Calculated properties

| Crystal | Space group | System | observed | Theory | Remark | Result |
|---|---|---|---|---|---|---|
| LaRu₂AsN | Cmcm, orthorhombic | neutral nitrogen vacancy defect, N-rich conditions | - | r²SCAN | - | E_form 2.30 eV |
| FeMoO₄ | P2/c, monoclinic | - | FeMoO4 (β (MnMoO4 type, monoclinic), C2/m): density = 4.368 g/cm³ (X-ray density) | r2SCAN+U | - | mass density 5.37 g/cc; energy above the lowest-energy combination of other phases 8 meV atom⁻¹ |
| La₂Ni₃IrGe₄ (1 0 0) surface | P4mm, tetragonal | non-spin-polarized | - | r²SCAN | - | surface energy σ 1.29 J/m² |
| YNbSi | P4/nmm, tetragonal | - | - | r2SCAN+rVV10 | - | mass density 5.61 g/cc; energy above the lowest-energy combination of other phases -32 meV atom⁻¹; cohesive energy (E_coh) 6.04 eV atom⁻¹; electronic density of states at the Fermi level N(E_F) 0.35 per eV per atom |
| NaCu₂O₂ (0 0 1) surface | Pnma, orthorhombic | - | - | r²SCAN | - | surface energy σ 0.31 J/m² |
| Mg2CdTe3 | Cc | - | - | DD-r2SCANH with spin-orbit coupling | - | computed band gap E_g 2.98 eV |
| CeTi2O6 | C2/m | - | - | r²SCAN | - | mass density 4.92 g/cc; energy above the lowest-energy combination of other phases 5 meV atom⁻¹; cohesive energy (E_coh) 6.83 eV atom⁻¹ |
| Sc₄HfN₅ | Immm, orthorhombic | - | - | LDA | - | mass density 6.54 g/cc; energy above the lowest-energy combination of other phases 6 meV atom⁻¹; electronic density of states at the Fermi level N(E_F) 0.13 per eV per atom |
| TiRe | Pm3̄m, cubic | - | - | r²SCAN | - | formation enthalpy -0.43 eV atom⁻¹ |
| K2In4O7 | P-31m | - | - | r²SCAN | - | modulus of rigidity (G) 40 GPa; Young's modulus (Y) 105 GPa |
| Ag₅Cd₃ | Cmmm, orthorhombic | - | - | r2SCAN+rVV10 | - | computed band gap E_g 0.00 eV |
| K₂NaBP₂ (1 0 1̄) surface | C2/m, monoclinic | - | - | r²SCAN | - | surface energy σ 0.33 J/m² |
| V₂Ru₃Be (101̄3) surface | P3̄m1, trigonal | - | - | r²SCAN | - | electron work function 4.80 eV |
| Ta₆V₃Ni₃C₂ (1 0 1) surface | Imm2, orthorhombic | - | - | r²SCAN | on the Ta side of (101), next to Ta and V | E_ads(dissociated NH₃, adjacent fragments, r2SCAN) -2.89 eV |
| Bi₇Ta₃O₁₈ | C2/m, monoclinic | iron at the bismuth position | - | r2SCAN, against HSE06's band edges | - | position of the defect's donor level below E_CBM 3.12 eV; defect acceptor level above the valence band edge 2.12 eV; deepest defect energy level (above the VBM or below the CBM, whichever is closer) 1.42 eV |
| AgZnGaSe3 | I-42d | (105) surface | - | r2SCAN+rVV10 | - | surface energy σ 0.51 J/m² |
| Ag₈In₈Te₇Se₈Br | C2, monoclinic | - | - | HSEsol | - | atomic volume 30.1 Å^3/atom |
| Hf₂Cr₂C₃ (0 0 1) surface | C2/m, monoclinic | - | - | r2SCAN+rVV10 | - | surface energy σ 2.20 J/m² |
| Sr₆ScGa(BO₃)₆ | R3̄, rhombohedral | - | - | HSE | - | formation enthalpy -2.91 eV atom⁻¹ |
| Bi₂O₂(SO₃) | P1, triclinic | non-spin-polarized | - | HSE | - | atomic volume 14.4 Å^3/atom |
| cubic ZrOS | - | - | - | r2SCAN+rVV10 | - | magnetic moment 0.00 Bohr magnetons per atom |
| Ni₉O₁₀ | P1̄, triclinic | - | - | r2SCAN+U+rVV10 | - | mass density 6.46 g/cc; energy above the lowest-energy combination of other phases 42 meV atom⁻¹ |
| sulvanite-type Cu3VTe4 | P-43m | - | - | the study of doping limits (r2SCAN+rVV10, against HSE06's band edges) | - | E_C − E_F at the n-type doping limit -0.14 eV; p-type Fermi level limit above E_v -0.20 eV |
| Tl₂MnCl₄ | I4/mmm, tetragonal | - | - | r2SCAN+rVV10 | - | modulus of rigidity (G) 7 GPa; Young's modulus (Y) 20 GPa |
| CaRu₂B₂ | I4/mmm, tetragonal | carbon interstitial defect | - | GGA-PBEsol | - | total magnetic moment of the cell with one extra C atom relative to the pristine cell 0.00 Bohr magnetons |
| In₃GaAl₈Sb₁₂ (2 3 1) surface | P1, triclinic | - | - | r²SCAN | - | surface energy σ 0.58 J/m² |
| Mo₂Fe₃Si (112̄2) surface | P6₃/mmc, hexagonal | - | - | r²SCAN | - | electron work function 4.25 eV |
| As₂Te₂S | C2/m, monoclinic | - | - | r2SCAN+rVV10 | - | bulk modulus K 25 GPa |
| Nb₆FeRh (1 1 0) surface | Pm3̄, cubic | - | - | r²SCAN | - | surface energy σ 2.83 J/m² |
| Na₇Sr₈Mn₈TlH₄₈ (0 1 1̄) surface | Imm2, orthorhombic | - | - | r²SCAN | may be polar | surface energy σ 0.39 J/m² |
| Mg₆AgGa₃ | P1̄, triclinic | non-spin-polarized | - | r²SCAN | - | formation enthalpy -0.13 eV atom⁻¹ |
| Y₂(CN₂)₃ | C2/m, monoclinic | manganese interstitial defect | - | r²SCAN | may include the filling of a band | binding energy of a single interstitial Mn atom -2.94 eV |